Crystal, System, Theory, Remark, Result
GaAs (F-43m) with Ge on 3.7% of the Ga sites (8.1×10²⁰ cm⁻³), "periodic array of neutral dopants, at the undoped r2SCAN lattice", r2SCAN meta-GGA, -, average linear lattice expansion if the cell were free to relax 0.215 %; Δa/a per unit doping concentration 2.65 Å3
3C-SiC (F-43m) with As on 0.926% of the Si sites (4.5×10²⁰ cm⁻³), "periodic array of neutral dopants, at the undoped r2SCAN lattice", r2SCAN meta-GGA, not checked against measurements, average linear lattice expansion if the cell were free to relax 0.027 %; Δa/a per unit doping concentration 0.60 Å3; computed shift in band-gap energy when only the dopants' lattice strain is included 0.001 eV
GaAs (F-43m) with N replacing 1.56% of the As atoms (3.4×10²⁰ cm⁻³), "regularly spaced neutral dopants, constrained to the pristine r2SCAN cell", r2SCAN meta-GGA, -, average linear lattice expansion if the cell were free to relax -0.325 %; Δa/a per unit doping concentration -9.47 Å3
bulk SnO2 (P42/mnm) in which Bi substitutes for 4.17 mol% of the Sn (dopant density 1.1×10²¹ cm⁻³), "regularly spaced neutral dopants, constrained to the pristine r2SCAN cell", r2SCAN meta-GGA, not checked against measurements, average linear lattice expansion if the cell were free to relax 0.359 %; strain along the c axis if the cell were allowed to relax 0.418 %; strain ⊥ c expected on cell optimisation 0.330 %; Δa/a per unit doping concentration 3.12 Å3; computed shift in band-gap energy when only the dopants' lattice strain is included -0.127 eV